Computed values

Crystal  Case  Method  Remark  Isotropic ¹⁷O hyperfine coupling [MHz]  Principal ¹⁷O hyperfine value (smallest in size) [MHz]  Principal ¹⁷O hyperfine value (middle in size) [MHz]  Principal ¹⁷O hyperfine value (largest in size) [MHz]
amorphous InGaZnO$_4$ (a-InGaZnO$_4$)  O atom (neighbours Ga at 1.88 Å (which has 4 O), Ga at 1.96 Å (4 O), In at 2.16 Å (6 O), In at 2.44 Å (4 O); 4.36 Å from the defect) at an O vacancy holding one H (charge 0; as H on metal; the missing O was bonded to 1 Ga and 2 Zn; nearest metals Ga at 1.7 Å, Zn at 2.1 Å, In at 2.6 Å, Zn at 3.0 Å and Zn at 3.4 Å)  r²SCAN  not checked against measurements; a learned potential made the glass; this form is never the stable one in HSE06  -86.0  -76.0  -76.0  -107